Calculated properties

r2SCAN run on Mn3FeS6 in R-3, (11-26) surface finished: vacuum work function = 5.45 eV
r2SCAN run on Ag4SrGe2 in Cmmm, (131) surface plane finished: vacuum work function = 4.04 eV
r2SCAN run on AuPd4B in C2/m, (20-1) surface plane finished: vacuum work function = 4.72 eV
PBEsol run on β-Nb2N, (20-21) surface plane finished: vacuum work function = 3.52 eV
r2SCAN run on Ba5SbI4 in I4/m, (001) surface plane finished: vacuum work function = 1.72 eV
r2SCAN run on Ir3Si in I4/mcm, (112) surface finished: vacuum work function = 5.10 eV
r2SCAN run on PbNi6Y12 in Im-3, (211) surface plane finished: vacuum work function = 3.05 eV
r2SCAN+rVV10 run on Au3Pd in I4/mmm, (213) surface plane finished: vacuum work function = 5.20 eV
r2SCAN run on CoFeSi in Pnma, (101) surface plane finished: vacuum work function = 4.62 eV
r2SCAN+rVV10 run on TaTe3 in Cmcm, (010) surface finished: vacuum work function = 4.97 eV
r2SCAN run on Pt2LaSi2 in P4/nmm, (112) surface plane finished: vacuum work function = 3.80 eV
r2SCAN run on Rh3YC in Pm-3m, (110) surface plane finished: vacuum work function = 3.77 eV
r2SCAN run on MgCoZn in Imma, (010) surface finished: vacuum work function = 4.26 eV
r2SCAN run on tetragonal Fe2B in I4/mcm, (312) surface plane finished: vacuum work function = 4.44 eV [expt.: Fe2B (I4/mcm): work function = 3.3 eV]
r2SCAN run on TiMo3 in Immm, (112) surface finished: vacuum work function = 4.56 eV
r2SCAN run on Pt5BaGe2 in Immm, (100) surface plane finished: vacuum work function = 4.05 eV
r2SCAN run on In5Zn3Ba2 in Ibam, (130) surface plane finished: vacuum work function = 3.46 eV
r2SCAN run on ScTi2N2 in Immm, (001) surface finished: vacuum work function = 2.52 eV
r2SCAN run on NiCoMg in Imma, (110) surface plane finished: vacuum work function = 4.06 eV
r2SCAN+rVV10 run on La3Sb2O in Pnma, (101) surface plane finished: vacuum work function = 3.33 eV
r2SCAN run on MoGe2 in Pnma, (101) surface plane finished: vacuum work function = 4.55 eV
r2SCAN run on Zr3PbN in Cmcm, (130) surface finished: vacuum work function = 3.78 eV
r2SCAN run on AlSc2B2 in Cmmm, (061) surface plane finished: vacuum work function = 3.66 eV
r2SCAN+rVV10 run on D019 Ti3In in P63/mmc, (20-21) surface finished: vacuum work function = 4.29 eV